Calculated properties

[r2SCAN+rVV10] NF3 (space group Fd-3): magnetic moment per atom = 0.0 μB per atom
[OFR2] Fe2CoGa (space group F-43m): maximum atomic magnetic moment μ_max = 2.57 μ_B, μ0M = 1.38 T, absolute value of the spin polarization at EF = 40 %, ferromagnetic stabilization energy relative to the lowest competing magnetic order = 76 meV per magnetic atom; vs experiment: Fe2CoGa (L2_1, Fm-3m): saturation moment per atom 1.27 μB
[r²SCAN] bazirite (BaZrSi3O9): percentage of the positive CTE contribution offset by negative-Grüneisen modes at 300 K (r2SCAN) = 21 %, fully quasi-harmonic mean linear thermal expansivity at T = 300 K computed with r2SCAN = 3.1 ×10⁻⁶ K⁻¹
[strained cells' levels (r2SCAN, without spin-orbit coupling)] orthorhombic Sr2CdSb2 (space group Cmc21, orthorhombic), temperature: 600, bands: hse06, carriers: holes, doping: 19: hole deformation potential Ξh = 1.7 eV